Simulation summary

* Ta-Ir compound Ta4Ir in No. 87, (100) surface plane, 10.7 Å film: BEEF-vdW (remark: doubtful: it includes the strain energy of another functional's geometry) E_surf 2.82 J m-2
* Sc-Ag-Zn compound ScAg2Zn in No. 99, (110) surface plane, 11.7 Å film: HSE06 (remark: doubtful: it includes the strain energy of another functional's geometry) E_surf 0.99 J m-2